First-principles data

[HSE06 ΔSCF on r2SCAN+rVV10 geometries] bare monoclinic HfO2(-111), Cl atom (bonded to Al) of intact adsorbed AlCl3, coverage 0.76 per nm² (remark: its lab check passed, but had no case like this): BE(Cl 2p3/2) relative to E_vac of the surface prior to adsorption (single-line experimental calibration) = 204.19 eV
[RPBE ΔSCF on r2SCAN+rVV10 geometries] uncovered (110) face of tantalum, Cl atom (bonded to Hf, and to Ta of the surface; one of 2 alike) of intact adsorbed HfCl4, θ = 0.81 nm⁻² (remark: its lab check passed, but had no case like this; partly dissociated, with a bond stretched by over 18%): Cl 2p3/2 core-level binding energy (CLBE, Fermi-level reference, aligned to one measured peak) = 199.35 eV
[r2SCAN ΔSCF on r2SCAN+rVV10 geometries] bare Pt(111), Cl atom (in BCl2; bonded to B) of the adsorbed product of the step BCl3 → BCl2* + Cl*, coverage 0.94 per nm² (remark: its lab check passed, but had no case like this; the program warned about the relaxation's electronic state; the product may have lower forms): Cl 2p3/2 core-level binding energy (CLBE, Fermi-level reference, aligned to one measured peak) = 198.34 eV
[r2SCAN ΔSCF on r2SCAN+rVV10 geometries] amorphous SiO2 bearing 4.1 OH groups per square nanometer, Cl atom (in ClOV; bonded to V) of the adsorbed product of the step O-H* + O-VOCl2* → (O)2VOCl* + HCl (earlier: VOCl3 binds at O-H and loses Cl as HCl), θ = 0.69 nm⁻² (remark: its lab check passed, but had no case like this; one small patch, and a learned potential made the glass; the surface is metastable, as it has a lower form; the product may have lower forms): BE(Cl 2p3/2) relative to E_vac of the surface prior to adsorption (single-line experimental calibration) = 205.53 eV